[hybrid DFT (HSE06)] CsAgZrF6 (space group P312), neutral Cs vacancy, 54-atom cell: calculated widest band gap in the vicinity of the Fermi level = 5.277 eV, calculated ε(lowest unoccupied) − ε(highest occupied) = 0.000 eV, total spin moment per cell = 1 μB, highest spin moment of any atom = 0.130 μB